First-principles data

With DFT-PBEsol, we obtain for Co2NiCuAl2In2 (Pmm2, No. 25) ((1+1) SL) an average nearest-neighbor distance around In (CN = 8) of 2.599 Å.